Relaxed structures from a DFT study of Zn on Hf's site near the interface of amorphous HfO2 on amorphous In3GaZn2O8

They can include metastable forms and reference structures, such as a clean host or a free molecule. Learned potentials proposed many of the starting structures, and made any amorphous part.

A periodic cell (Ga10Hf39In30O160Zn21), relaxed in HSE06:
260
Lattice="11 0 0 0 11 0 0 0 26.6804" pbc="T T T"
O 5.937 8.329 0.051
In 1.604 9.333 0.206
O 4.322 5.87 0.342
O 5.237 0.021 0.533
Ga 0.852 4.024 0.684
O 3.371 8.364 0.655
In 9.605 1.772 0.887
O 10.527 5.365 0.88
Zn 5.029 1.885 1.047
O 0.352 7.806 1.079
O 6.993 5.302 1.438
Zn 6.879 7.382 1.503
O 7.491 9.636 1.479
O 8.838 7.31 1.551
In 9.596 9.375 1.777
O 0.579 2.611 1.908
O 1.95 5.051 1.89
In 4.785 9.524 1.915
O 0.641 10.217 1.921
In 1.849 0.961 2.012
In 3.628 6.559 2.113
Zn 7.153 0.392 2.25
In 8.88 5.244 2.318
Ga 0.697 6.424 2.316
O 9.195 0.432 2.441
O 3.555 2.154 2.426
Zn 5.896 4.115 2.439
O 6.412 2.277 2.493
O 9.144 3.199 2.753
O 5.32 7.657 2.794
O 3.078 10.409 2.931
Zn 3.003 3.829 3.24
O 2.053 7.334 3.231
O 4.582 5.05 3.44
O 5.743 10.687 3.534
O 10.487 5.94 3.614
In 1.494 9.227 3.677
Zn 4.21 0.85 3.83
Zn 7.737 2.421 3.938
O 10.211 9.093 3.879
In 10.975 3.383 3.971
O 7.892 5.626 4.234
O 0.643 1.288 4.28
In 9.916 0.128 4.482
In 9.213 7.367 4.65
O 1.833 3.993 4.736
In 5.732 6.579 4.668
O 7.986 0.67 4.93
O 7.252 8.084 4.874
In 6.602 9.928 5.303
O 3.442 1.307 5.493
O 9.8 3.68 5.637
O 7.056 3.091 5.668
O 3.79 6.903 5.671
O 1.808 9.285 5.729
Ga 8.083 4.648 5.84
In 1.5 1.112 6.234
In 2.578 5.247 6.206
O 4.709 9.703 6.321
O 6.301 5.508 6.35
O 10.62 0.028 6.507
O 9.885 7.889 6.536
Ga 3.315 8.468 6.509
Ga 4.232 0.403 6.901
In 7.607 1.421 6.93
Zn 5.497 3.598 6.868
Zn 0.274 9.165 6.956
O 7.401 10.36 7.196
O 5.545 1.572 7.39
O 3.818 4.257 7.49
O 8.793 5.291 7.455
O 1.011 5.491 7.49
In 10.559 3.957 7.658
O 2.715 0.284 7.91
O 0.832 2.232 7.916
Ga 9.144 7.023 7.936
O 9.056 2.297 8.066
Zn 6.372 6.046 8.17
O 2.801 8.108 8.248
In 10.29 0.574 8.559
O 7.536 7.546 8.742
O 6.322 4.083 8.812
O 0.455 9.758 8.852
Zn 1.468 6.715 8.973
In 7.016 9.655 9.081
Zn 2.131 1.918 9.347
O 10.403 7.011 9.29
Zn 5.405 1.324 9.4
In 4.292 4.471 9.533
In 2.597 9.782 9.525
O 4.998 10.392 9.583
O 7.269 1.262 9.735
In 8.01 3.354 9.745
O 9.021 10.04 9.735
O 10.024 4.228 9.791
O 5.266 6.418 9.838
O 3.974 2.461 9.894
O 2.656 5.662 10.261
Ga 10.492 8.798 10.257
O 10.412 1.192 10.519
O 2.308 0.443 10.748
O 1.315 8.048 10.715
Ga 9.796 5.899 10.78
In 7.002 7.054 10.989
In 3.781 7.185 11.138
In 8.504 0.579 11.244
O 1.647 2.963 11.2
O 8.006 5.268 11.171
O 6.631 9.07 11.154
O 9.16 7.662 11.329
Ga 5.153 10.132 11.541
In 10.605 3.026 11.571
O 3.563 9.146 11.563
Zn 0.743 0.389 11.844
O 8.513 2.704 11.771
In 3.554 1.919 11.929
O 4.039 4.069 12.125
In 2.031 4.787 12.117
O 10.795 9.694 12.095
O 5.413 0.878 12.24
O 10.875 5.23 12.174
O 5.411 6.764 12.564
In 1.329 8.34 12.792
Zn 8.052 4.211 12.907
O 8.046 10.703 13.022
In 9.114 8.804 13.082
O 10.855 1.535 13.172
O 2.603 6.611 13.186
Ga 4.981 5.104 13.271
O 2.645 1.033 13.604
O 5.209 9.864 13.707
O 6.396 4.103 13.809
O 10.701 7.503 13.858
O 1.257 3.965 13.987
Zn 5.869 8.057 14.03
O 7.733 7.766 14.12
Hf 6.364 0.42 14.223
O 9.201 4.613 14.418
Hf 10.977 5.6 14.378
Zn 3.387 10.387 14.377
Zn 9.809 0.764 14.703
Hf 1.212 2.06 14.706
O 2.235 8.787 14.685
O 4.33 5.323 15.011
O 5.209 1.94 15.119
Hf 3.156 7.013 15.347
O 0.531 0.003 15.414
O 8.096 0.453 15.384
Zn 8.283 6.744 15.59
O 10.45 2.465 15.674
O 4.893 8.014 15.729
Hf 5.831 3.913 15.775
O 1.486 5.978 15.837
O 5.882 10.799 16.231
O 2.466 2.361 16.297
O 10 5.962 16.258
O 7.489 2.818 16.378
Hf 9.251 3.883 16.436
O 6.96 5.461 16.396
O 3.172 10.701 16.355
Hf 1.371 9.765 16.688
Hf 4.36 1.238 16.873
O 7.63 7.944 17.105
Hf 7.813 0.922 17.312
O 2.528 7.854 17.332
Hf 5.819 8.98 17.297
O 4.664 3.428 17.362
O 10.816 8.294 17.353
O 0.143 4.137 17.607
Hf 0.605 6.397 17.66
O 9.528 10.708 17.652
Hf 2.012 3.303 17.974
O 8.636 4.68 18.216
O 9.224 2.086 18.278
Hf 9.076 8.842 18.344
O 5.962 1.328 18.351
Hf 7.099 6.064 18.358
O 5.295 7.378 18.445
O 7.263 10.08 18.509
O 1.379 10.653 18.5
O 2.167 5.209 18.718
O 4.578 9.864 18.741
O 3.419 1.895 18.783
O 0.875 2.122 19.097
Hf 10.511 0.551 19.267
Hf 3.484 8.104 19.254
Hf 5.231 3.074 19.434
Hf 10.052 3.687 19.445
O 6.031 4.832 19.387
O 10.655 5.887 19.527
O 8.347 7.227 19.523
O 1.444 7.739 19.784
O 10.127 9.48 19.922
Hf 2.608 0.557 20.135
Hf 6.142 10.938 20.147
O 6.712 2.335 20.578
Hf 1.497 5.798 20.648
O 3.635 6.601 20.607
O 9.878 1.949 20.718
O 8.684 4.5 20.726
O 2.944 9.6 20.801
O 0.734 0.135 21.001
O 4.502 0.876 21.033
O 0.508 4.002 21.009
O 4.239 3.719 21.121
O 7.828 10.851 21.119
Hf 9.258 6.365 21.185
Hf 0.665 9.063 21.288
O 5.742 9.349 21.428
O 2.324 1.918 21.667
O 0.083 6.974 21.915
Hf 7.472 3.49 21.999
Hf 0.37 2.127 22.064
Hf 4.348 5.511 22.186
O 7.963 7.587 22.157
O 6.364 5.168 22.419
O 2.258 5.67 22.527
Hf 7.673 9.565 22.588
Hf 4.118 2.253 22.702
Hf 4.103 9.157 22.709
O 10.031 9.362 22.712
O 2 8.6 22.855
O 8.842 5.309 23.069
O 4.721 7.355 23.19
O 6.141 2.409 23.288
O 8.807 2.603 23.3
O 5.774 10.631 23.389
O 0.465 0.634 23.656
O 3.971 4.074 23.66
O 0.399 3.205 23.791
Hf 7.258 6.532 23.84
Hf 1.344 6.92 23.826
O 8.382 10.845 24.19
O 3.149 1.469 24.288
O 7.09 8.506 24.399
Hf 10.309 10.177 24.536
Hf 7.48 1.718 24.649
Hf 9.726 4.185 24.564
O 5.91 0.102 24.746
O 3.841 9.307 24.736
O 10.926 5.899 24.883
O 5.699 5.852 25.012
O 2.805 6.387 25.057
Hf 1.175 1.748 25.221
O 0.497 8.511 25.194
O 8.042 3.464 25.53
O 8.412 6.135 25.496
Zn 3.989 0.12 25.572
Hf 3.828 4.464 25.639
Hf 4.472 7.518 25.586
O 10.754 0.482 26.105
O 9.187 9.091 26.147
Hf 7.201 9.852 26.106
O 10.605 3.049 26.185
O 2.177 3.453 26.166
Zn 6.755 4.698 26.304
Hf 9.999 7.103 26.331
O 5.22 3.258 26.402
O 7.835 0.911 26.548
O 2.278 0.389 26.61

A periodic cell (Ga10Hf39In30O160Zn21, charge -1, net moment 1 μB), relaxed in HSE06:
260
Lattice="11 0 0 0 11 0 0 0 26.6804" pbc="T T T"
O 5.213 3.42 0.066
O 4.336 5.955 0.337
In 1.688 9.37 0.254
O 5.291 10.973 0.625
Ga 0.845 4.074 0.712
O 3.453 8.407 0.677
O 10.514 5.398 0.903
In 9.662 1.828 0.964
Zn 4.988 1.8 1.073
O 0.418 7.822 1.086
O 7.045 5.387 1.423
Zn 6.923 7.471 1.459
O 7.485 9.652 1.499
O 8.891 7.361 1.585
In 9.607 9.424 1.788
O 0.597 2.638 1.93
O 1.954 5.088 1.917
In 1.872 0.975 2.019
In 4.787 9.553 2.02
O 0.67 10.234 1.952
Zn 5.786 4.097 2.082
In 3.647 6.593 2.12
Zn 7.162 0.421 2.241
Ga 0.715 6.463 2.344
In 8.883 5.27 2.354
O 9.221 0.444 2.485
O 3.553 2.162 2.474
O 6.416 2.277 2.49
O 9.159 3.224 2.794
O 5.361 7.677 2.785
O 3.084 10.433 3.002
Zn 3.037 3.867 3.247
O 4.635 5.051 3.348
O 2.084 7.367 3.256
O 10.51 5.964 3.638
O 5.756 10.719 3.598
In 1.494 9.249 3.712
Zn 4.229 0.893 3.874
Zn 7.682 2.452 3.935
O 10.231 9.114 3.908
In 10.992 3.405 3.998
O 0.646 1.314 4.317
O 7.927 5.64 4.27
In 9.918 0.152 4.506
In 5.778 6.529 4.62
O 1.859 4.011 4.742
In 9.227 7.391 4.659
O 7.261 8.08 4.885
O 7.989 0.684 4.954
In 6.619 9.922 5.328
O 3.452 1.317 5.54
O 7.072 3.092 5.696
O 9.822 3.697 5.669
O 3.82 6.883 5.665
O 1.827 9.266 5.761
Ga 8.101 4.645 5.863
In 2.594 5.249 6.221
In 1.508 1.111 6.256
O 6.304 5.499 6.347
O 4.725 9.687 6.354
O 10.635 0.013 6.527
Ga 3.341 8.441 6.515
O 9.891 7.879 6.557
Ga 4.239 0.384 6.927
In 7.617 1.412 6.94
Zn 5.505 3.582 6.87
Zn 0.287 9.148 6.97
O 7.429 10.346 7.215
O 5.558 1.552 7.407
O 3.828 4.238 7.494
O 8.787 5.275 7.491
O 1.021 5.479 7.501
In 10.569 3.947 7.681
O 2.717 0.265 7.931
O 0.836 2.221 7.934
Ga 9.14 7.01 7.947
O 9.065 2.28 8.082
Zn 6.363 6.031 8.163
O 2.82 8.076 8.256
In 10.291 0.549 8.571
O 7.53 7.53 8.748
O 6.326 4.059 8.819
O 0.462 9.731 8.867
Zn 1.471 6.695 8.983
In 7.022 9.638 9.091
O 10.401 6.986 9.298
Zn 5.419 1.304 9.415
Zn 2.13 1.89 9.361
In 4.298 4.439 9.536
In 2.606 9.754 9.527
O 5.011 10.371 9.586
O 7.282 1.231 9.749
O 9.027 10.011 9.746
In 8.014 3.329 9.752
O 10.03 4.201 9.804
O 5.262 6.393 9.827
O 3.978 2.431 9.897
O 2.656 5.62 10.258
Ga 10.492 8.768 10.261
O 10.418 1.163 10.527
O 1.318 8.002 10.714
O 2.31 0.409 10.752
Ga 9.793 5.869 10.786
In 6.997 7.021 10.98
In 3.771 7.147 11.133
O 1.642 2.928 11.194
O 8.001 5.236 11.174
O 6.634 9.037 11.165
In 8.517 0.551 11.261
O 9.155 7.628 11.332
O 3.568 9.111 11.544
Ga 5.155 10.101 11.543
In 10.605 2.993 11.591
O 8.511 2.676 11.778
Zn 0.75 0.35 11.856
In 3.554 1.888 11.93
O 4.034 4.03 12.127
In 2.026 4.746 12.115
O 10.793 9.652 12.09
O 5.414 0.853 12.236
O 10.869 5.198 12.176
O 5.4 6.71 12.546
In 1.313 8.286 12.787
Zn 8.038 4.178 12.914
O 8.057 10.668 13.037
In 9.113 8.764 13.087
O 10.827 1.483 13.168
O 2.589 6.559 13.172
Ga 4.968 5.062 13.283
O 2.616 0.982 13.575
O 5.204 9.83 13.682
O 6.384 4.058 13.812
O 10.691 7.456 13.864
O 1.229 3.899 13.962
Zn 5.868 8.019 13.973
O 7.726 7.711 14.104
Hf 6.355 0.393 14.225
Zn 3.373 10.344 14.342
O 9.19 4.566 14.425
Hf 10.968 5.546 14.383
O 2.234 8.743 14.644
Zn 9.787 0.708 14.712
Hf 1.193 2 14.703
O 4.312 5.273 15.017
O 5.203 1.897 15.117
Hf 3.123 6.972 15.345
O 8.071 0.434 15.4
O 0.491 10.926 15.402
Zn 8.289 6.685 15.576
O 10.442 2.416 15.671
O 4.887 7.948 15.663
Hf 5.814 3.869 15.789
O 1.48 5.886 15.824
O 5.864 10.746 16.198
O 2.457 2.343 16.26
O 10.006 5.921 16.26
O 3.119 10.697 16.295
O 7.479 2.784 16.4
O 6.949 5.422 16.39
Hf 9.255 3.838 16.452
Hf 1.373 9.716 16.693
Hf 4.346 1.183 16.879
O 7.642 7.904 17.066
Hf 5.807 8.9 17.195
Hf 7.779 0.897 17.333
O 2.475 7.807 17.251
O 4.661 3.358 17.356
O 10.793 8.27 17.381
O 0.144 4.09 17.61
Hf 0.652 6.397 17.658
O 9.459 10.673 17.682
Hf 2.024 3.292 17.938
O 9.244 2.068 18.249
O 8.634 4.64 18.223
Hf 9.041 8.79 18.347
O 5.948 1.248 18.362
Hf 7.087 6.007 18.353
O 5.305 7.361 18.42
O 4.492 9.862 18.511
O 7.21 9.986 18.511
O 1.28 10.658 18.478
O 3.379 1.868 18.725
O 2.186 5.168 18.717
O 0.903 2.111 19.134
Hf 10.481 0.554 19.244
O 5.959 4.807 19.317
Hf 3.63 8.117 19.412
Hf 5.253 2.997 19.484
Hf 10.056 3.668 19.451
O 10.689 5.871 19.509
O 8.346 7.178 19.505
O 1.514 7.703 19.748
O 10.029 9.468 19.989
Hf 5.891 10.623 20.034
Hf 2.483 0.659 20.121
O 6.825 2.48 20.549
O 9.845 1.935 20.706
O 8.719 4.505 20.73
Hf 1.53 5.768 20.654
O 3.619 6.53 20.677
O 2.717 9.695 20.739
O 4.511 0.966 20.757
O 5.074 8.953 20.873
O 0.63 0.166 21.014
O 0.494 3.985 21.033
O 4.287 3.671 21.188
Hf 9.302 6.339 21.155
Hf 0.706 9.059 21.197
O 7.366 10.608 21.319
O 2.309 1.901 21.737
O 0.111 6.971 21.881
Hf 7.505 3.52 22.042
Hf 0.324 2.131 22.113
O 8.051 7.608 22.107
Hf 4.374 5.459 22.268
O 6.399 5.224 22.391
O 2.244 5.62 22.562
Hf 3.914 9.069 22.617
Hf 4.167 2.162 22.747
Hf 8.201 9.53 22.669
O 4.494 0.047 22.752
O 1.968 8.538 22.815
O 10.218 9.379 22.793
O 8.841 5.345 23.092
O 4.808 7.342 23.231
O 6.212 2.424 23.28
O 8.942 2.615 23.263
O 0.571 0.677 23.724
O 4.046 4.048 23.73
O 0.477 3.241 23.823
Hf 7.24 6.612 23.796
Hf 1.336 6.869 23.844
O 7.216 8.673 24.24
O 8.616 10.928 24.208
O 3.216 1.643 24.475
Hf 9.769 4.165 24.539
Hf 7.542 1.684 24.678
O 3.884 9.322 24.688
Hf 10.485 10.245 24.695
O 6.128 0.272 24.941
O 10.908 5.918 24.907
O 5.726 5.851 25.009
O 2.824 6.378 25.049
O 0.592 8.524 25.23
Hf 1.297 1.819 25.272
Zn 4.182 0.138 25.477
O 8.038 3.529 25.459
O 8.375 6.312 25.491
Hf 4.492 7.547 25.571
Hf 3.878 4.491 25.688
Hf 7.2 9.955 26.095
O 10.917 0.508 26.209
O 10.62 3.086 26.203
O 2.195 3.542 26.226
O 9.263 9.159 26.186
Zn 6.904 4.857 26.264
Hf 10.012 7.149 26.365
O 8.008 0.978 26.614
O 6.057 8.311 26.573
O 2.419 0.402 26.657

A periodic cell (Ga10Hf39In30O160Zn21, charge -1, net moment 1 μB), relaxed in HSE06:
260
Lattice="11 0 0 0 11 0 0 0 26.6804" pbc="T T T"
O 5.312 3.347 0.005
O 4.328 5.881 0.348
In 1.693 9.35 0.287
O 5.326 10.846 0.52
Zn 5.998 1.653 0.622
Ga 0.843 4.085 0.721
O 3.46 8.368 0.67
O 10.512 5.419 0.902
In 9.68 1.825 0.975
O 0.344 7.874 1.129
O 6.995 5.275 1.453
Zn 6.883 7.367 1.452
O 7.498 9.688 1.508
O 8.836 7.331 1.57
In 9.631 9.403 1.781
In 1.993 1.028 1.937
O 0.6 2.626 1.911
O 1.924 5.109 1.941
In 4.82 9.55 2.023
O 0.715 10.293 1.959
Zn 5.632 3.956 2.051
In 3.638 6.573 2.122
In 8.859 5.266 2.35
Ga 0.696 6.49 2.362
O 9.269 0.428 2.49
O 6.459 2.184 2.496
O 3.55 2.252 2.539
Zn 7.268 0.281 2.605
O 9.181 3.229 2.788
O 5.362 7.657 2.775
O 3.137 10.455 2.953
O 2.081 7.405 3.232
Zn 2.989 3.883 3.314
O 4.623 5.04 3.357
O 10.487 5.972 3.639
In 1.536 9.304 3.696
O 5.732 10.656 3.683
Zn 4.28 0.978 3.809
Zn 7.714 2.522 3.924
O 10.237 9.111 3.897
In 10.988 3.406 4.006
O 7.916 5.628 4.273
O 0.625 1.355 4.363
In 9.947 0.142 4.522
In 5.775 6.489 4.606
In 9.229 7.391 4.663
O 1.815 4.045 4.799
O 7.989 0.656 4.908
O 7.254 8.048 4.906
In 6.6 9.864 5.408
O 3.461 1.283 5.517
O 7.067 3.087 5.679
O 9.8 3.702 5.674
O 3.819 6.877 5.672
O 1.838 9.267 5.752
Ga 8.09 4.651 5.874
In 1.518 1.146 6.263
In 2.588 5.266 6.263
O 6.291 5.479 6.356
O 4.731 9.663 6.429
O 10.645 0.009 6.541
Ga 3.335 8.431 6.523
O 9.892 7.888 6.561
Ga 4.235 0.384 6.917
In 7.625 1.412 6.903
Zn 5.498 3.573 6.88
Zn 0.301 9.15 6.971
O 7.465 10.354 7.233
O 5.568 1.542 7.399
O 3.819 4.225 7.512
O 8.774 5.287 7.5
O 1.006 5.487 7.53
In 10.557 3.951 7.684
O 2.718 0.283 7.936
O 0.829 2.232 7.945
Ga 9.134 7.024 7.95
O 9.052 2.272 8.077
Zn 6.368 6.028 8.168
O 2.804 8.075 8.263
In 10.287 0.546 8.573
O 7.521 7.543 8.747
O 6.324 4.051 8.823
O 0.465 9.73 8.875
Zn 1.459 6.7 9.007
In 7.023 9.654 9.111
O 10.386 6.99 9.306
Zn 5.42 1.303 9.408
Zn 2.129 1.897 9.366
In 2.61 9.762 9.523
In 4.301 4.437 9.55
O 5.006 10.372 9.597
O 7.278 1.214 9.767
In 8.009 3.315 9.755
O 10.019 4.197 9.806
O 5.263 6.391 9.831
O 9.03 10.009 9.761
O 3.982 2.428 9.903
O 2.658 5.621 10.266
Ga 10.491 8.767 10.268
O 10.418 1.166 10.527
O 1.308 7.993 10.723
O 2.31 0.411 10.755
Ga 9.783 5.867 10.79
In 6.996 7.024 10.984
In 3.772 7.151 11.134
O 1.642 2.93 11.197
O 7.993 5.234 11.177
O 6.63 9.04 11.176
In 8.524 0.549 11.275
O 9.147 7.625 11.342
O 3.56 9.112 11.546
In 10.604 2.995 11.591
Ga 5.15 10.103 11.553
O 8.511 2.674 11.783
Zn 0.75 0.349 11.855
In 3.554 1.887 11.933
O 4.035 4.03 12.127
In 2.026 4.748 12.119
O 10.792 9.652 12.096
O 5.412 0.854 12.248
O 10.866 5.197 12.176
O 5.398 6.712 12.55
In 1.312 8.286 12.791
Zn 8.034 4.178 12.915
O 8.06 10.666 13.049
In 9.113 8.761 13.095
O 10.824 1.481 13.167
O 2.588 6.559 13.178
Ga 4.968 5.063 13.284
O 2.615 0.98 13.575
O 5.2 9.828 13.683
O 6.382 4.059 13.817
O 10.691 7.455 13.867
O 1.228 3.898 13.963
Zn 5.867 8.019 13.978
O 7.724 7.712 14.112
Hf 6.352 0.392 14.229
Zn 3.37 10.342 14.342
O 9.187 4.566 14.425
Hf 10.966 5.545 14.383
O 2.23 8.743 14.648
Zn 9.784 0.705 14.71
Hf 1.19 1.999 14.701
O 4.309 5.272 15.017
O 5.202 1.898 15.121
Hf 3.123 6.971 15.346
O 8.067 0.444 15.404
O 0.487 10.923 15.402
Zn 8.288 6.684 15.581
O 10.441 2.415 15.666
O 4.885 7.948 15.668
Hf 5.809 3.872 15.792
O 1.48 5.884 15.823
O 5.859 10.742 16.196
O 2.455 2.337 16.257
O 10.006 5.921 16.258
O 3.118 10.692 16.296
O 7.473 2.791 16.405
Hf 9.256 3.835 16.449
O 6.94 5.429 16.392
Hf 1.37 9.714 16.691
Hf 4.341 1.179 16.877
O 7.641 7.907 17.07
Hf 5.806 8.901 17.199
Hf 7.778 0.905 17.335
O 2.472 7.805 17.253
O 4.644 3.366 17.357
O 10.792 8.271 17.381
O 0.151 4.094 17.604
Hf 0.652 6.398 17.656
O 9.457 10.675 17.683
Hf 2.034 3.295 17.933
O 9.252 2.076 18.231
O 8.637 4.646 18.216
Hf 9.042 8.792 18.35
O 5.943 1.249 18.354
Hf 7.088 6.009 18.354
O 5.304 7.363 18.424
O 4.492 9.865 18.515
O 7.21 9.99 18.517
O 1.284 10.658 18.478
O 3.38 1.863 18.723
O 2.188 5.17 18.719
O 0.908 2.114 19.127
Hf 10.487 0.557 19.234
O 5.957 4.808 19.314
Hf 10.064 3.674 19.44
Hf 3.628 8.12 19.414
Hf 5.249 2.997 19.474
O 10.694 5.875 19.506
O 8.345 7.183 19.506
O 1.516 7.708 19.753
O 10.033 9.465 19.992
Hf 5.893 10.625 20.038
Hf 2.484 0.659 20.122
O 6.838 2.484 20.515
O 9.844 1.936 20.683
O 8.726 4.52 20.713
Hf 1.53 5.77 20.653
O 3.617 6.534 20.68
O 2.718 9.696 20.747
O 4.513 0.968 20.759
O 5.079 8.954 20.876
O 0.627 0.169 21.012
O 0.489 3.984 21.032
O 4.287 3.668 21.179
Hf 9.305 6.352 21.156
Hf 0.709 9.059 21.203
O 7.361 10.617 21.336
O 2.304 1.901 21.736
O 0.116 6.975 21.881
Hf 7.511 3.532 22.003
Hf 0.308 2.128 22.106
O 8.043 7.615 22.105
Hf 4.372 5.452 22.264
O 6.399 5.223 22.377
O 2.243 5.615 22.561
Hf 3.925 9.056 22.623
Hf 4.158 2.157 22.737
Hf 8.201 9.528 22.676
O 4.483 0.04 22.761
O 1.975 8.535 22.827
O 10.22 9.375 22.806
O 8.842 5.363 23.077
O 6.228 2.412 23.227
O 8.981 2.618 23.196
O 4.824 7.323 23.227
O 0.564 0.674 23.728
O 4.057 4.039 23.722
O 0.491 3.244 23.814
Hf 7.222 6.611 23.788
Hf 1.345 6.864 23.852
O 7.197 8.681 24.237
O 8.625 10.927 24.219
O 3.211 1.663 24.473
Hf 9.782 4.175 24.511
Hf 7.571 1.687 24.586
O 3.922 9.298 24.689
Hf 10.49 10.237 24.71
O 6.134 0.318 24.935
O 10.899 5.928 24.902
O 5.723 5.83 25.01
O 2.829 6.351 25.048
Hf 1.279 1.835 25.265
O 0.593 8.519 25.255
O 8.029 3.544 25.361
Zn 4.149 0.137 25.479
O 8.359 6.315 25.487
Hf 4.482 7.508 25.577
Hf 3.916 4.42 25.695
Hf 7.144 9.926 26.112
O 10.855 0.545 26.206
O 10.606 3.117 26.193
O 2.199 3.535 26.241
O 9.243 9.165 26.193
Zn 6.918 4.841 26.266
Hf 9.986 7.143 26.364
O 2.385 0.363 26.588
O 7.901 1.12 26.626
O 6.083 8.24 26.569
